PBEsol ΔSCF on HSE06 geometries gives a Si atom (bonded to 1 H at 1.46 Å and 3 O at 1.63 to 1.66 Å; 3.8 Å into the amorphous SiO2 from the interface) in a stack of SiO2 on Si(001) (model 4) (remark: atoms' shifts narrowly missed their lab check; one small model of the interface; the frozen core made Si's shifts 12% too large in test molecules; includes this model's interface dipole) a core-level Si 2p binding-energy shift (relative to the mean line inside the Si) of 3.09 eV, an initial-state part of the Si 2p shift (relative to the mean line inside the Si) of 0.84 eV and a final-state (screening) part of the Si 2p shift (relative to the mean line inside the Si) of 2.25 eV.